Computed values

r2SCAN gives Mo5NbTa2 (space group #12) a mean distance d_avg of the 14 nearest atoms from the Ta site of 2.956 Å.
r2SCAN predicts that MoTa2 (space group #12) has a mean distance d_avg of the 14 nearest atoms from the Ta site of 3.006 Å.